Computed values

We ran HSE06 hybrid DFT on trigonal PtIn$_{2}$Te$_{2}$Se$_{2}$ in No. 164 and found that its calculated least direct gap is 0.83 eV and its calculated band gap with spin-orbit coupling is 0.63 eV.
When CaMgS2 in R-3m is calculated with HSE06 hybrid DFT, the calculated least direct gap is 4.77 eV.
When PbCdI₄ in P2₁/c is calculated with r²SCAN+rVV10, the calculated least direct gap is 3.06 eV.
We ran HSE06 hybrid DFT on monoclinic KCuTeO$_{5}$ in No. 11 and found that its calculated least direct gap is 2.79 eV and its calculated band gap with spin-orbit coupling is 2.47 eV.